Calculated properties

At the r2SCAN level, Al2CuSi2As5(061) (C2) (remark: may be polar) shows an E_surf of 0.88 J/m2. At the a fit to the RPA's screening (on r2SCAN's bands) level, CaO2 (Pa-3) shows a screening parameter of 1.43 Å⁻¹. At the r2SCAN level, Sc2TiB4S (P-6m2) shows an E_f of -1.19 eV atom⁻¹. At the r2SCAN level, Zr2SiAsSe2 (P-4m2) shows a width of the hyperbolic energy window of 0.08 eV, a C* value in CIELAB colour space of 2, a CIELAB lightness of 71, a red–green coordinate a* of 0.00, a b* color value (+ yellow, − blue) of -2 and a minimum plasma energy over polarizations of 1.60 eV. At the phonons alone in PBEsol, with the spins held in order, at 300 K level, GaNi12Co3 (Im-3m) shows a phonon-limited electrical resistivity at 300 K of 3.55 μΩ·cm and an electron MFP for e-ph scattering ℓe-ph(300 K) of 41.5 nm. At the r2SCAN level, TiMn2O6(210) (P42/mnm) (remark: may be polar) shows an E_surf of 1.37 J/m2. According to r2SCAN+U+rVV10, Cu2SiO3 (Pmmn) (remark: without LO-TO splitting) has a highest phonon wavenumber at q = 0 (without LO–TO splitting) of 1110 cm^-1. According to r2SCAN, ordered Sn0.5Ge0.25Si0.25 (I-42d) has an elastic shear modulus of 39 GPa and a modulus of elasticity of 97 GPa. At the r2SCAN+rVV10 level, Y3Sb2Te (Immm) shows an average volume per atom of 29.4 A^3/atom. According to PBEsol, Co4ZrLu(100) (F-43m) (spin-unpolarized) has a work function Φ of 3.92 eV. According to r2SCANh, Mn3ClF5 (Cm) has an average volume per atom of 14.3 A^3/atom. According to r2SCAN, ordered Ga0.5Al0.5N (R3m) has an elastic shear modulus of 121 GPa and a modulus of elasticity of 303 GPa. According to r2SCAN+rVV10, NiPSe(100) (Pbcn) (spin-unpolarized) has an E_surf of 0.26 J/m2. At the r2SCAN+rVV10 level, TlNaSe (F-43m) shows an average volume per atom of 31.3 A^3/atom. According to r2SCAN+rVV10, actinium phosphide (Fm-3m) has a magnetization M of 0.00 μ_B/atom. According to perturbation theory (r2SCAN), Nb3BiSbTe5 (Fmm2) (temperature: 600, bands: hse06, carriers: holes, doping: 19) has an ion-clamped dielectric constant passed to AMSET of 22.9.